Hf3NbO8 (I-42m), neutral O vacancy (4-fold site), 24-atom cell, from the pure elements / r2SCAN (remark: doubtful: it includes the strain energy of another functional's geometry) / ΔE_f 5.7 eV
Y2AlN3 (R3), neutral Al vacancy (site 2 of 2), 24-atom cell, from the pure elements / rSCAN (remark: doubtful: it includes the strain energy of another functional's geometry) / ΔE_f 8.2 eV
lithium indate (P4/nmm, #129), neutral In-on-Li antisite defect, biaxially strained by +1.5% in the (001) plane (ordered-cell indices), supercell of 32 atoms, chemical potentials of the pure elements / PBE+D3(BJ) / ΔE_f 3.1 eV
HfSn2GeO8 (Immm), neutral O vacancy (next to 1 Ge and 2 Sn), 24-atom cell, from the pure elements / MACE-MPA-0 (machine-learned potential) / ΔE_f 3.9 eV
RbMg4ScAs4 (P2/m, #10), neutral Sc-on-Mg antisite defect (7-fold site), 30-atom simulation cell, with respect to the elemental phases / PBEsol / ΔE_f -0.5 eV
In2AlNP2 (P3m1, #156), neutral Al-site vacancy, 24-atom simulation cell, with respect to the elemental phases / PBEsol (remark: doubtful) / ΔE_f 2.5 eV
B2SbAs (R3m), neutral B vacancy (next to 3 As and 1 Sb), 32-atom cell, from the pure elements / r2SCAN (remark: doubtful) / ΔE_f 1.6 eV
Ag4SSe (Amm2), neutral Ag-on-Se antisite, 24-atom cell, from the pure elements / rSCAN (remark: doubtful: it includes the strain energy of another functional's geometry) / ΔE_f 2.4 eV
Mo2GaC MAX phase (P63/mmc), neutral Mo vacancy, 32-atom cell, from the pure elements / PBEsol / ΔE_f 1.4 eV
gallium monoselenide, neutral Ga-on-Se antisite defect in a sheet, selenium-rich, 36 atoms/cell / r2SCAN / ΔE_f 4.7 eV
YLuSi2O7 (C2, #5), neutral O self-interstitial, 33-atom simulation cell, with respect to the elemental phases / r2SCAN (remark: doubtful: it includes the strain energy of another functional's geometry) / ΔE_f 1.6 eV
In4Ga3P6As (Cm, #8), neutral P-on-In antisite defect (site 3 of 4), 28-atom simulation cell, with respect to the elemental phases / r²SCAN+rVV10 / ΔE_f 2.6 eV